optB88-vdW//rev-vdW-DF2 predicts that the reaction N$_2$O* → NO* + N* on Ru(0001) precovered with 0.6 p-cymene per nm² (1.59 nm² cell, cymene: p-cymene) (remark: the same calculation in rev-vdW-DF2 missed its lab check on clean surfaces' barriers) has an activation barrier relative to the adsorbed reactant of 0.08 eV and a reverse activation energy relative to the separately adsorbed products of 2.33 eV.